| Compound | Symmetry | Method | Calculated bandgap energy [eV] |
|---|---|---|---|
| Tl₂CmP₂S₇ | C2/m, no. 12 | HSE06 | 3.04 |
| CaZnHf₂N₄ | Cmcm, no. 63 | HSE06 | 1.59 |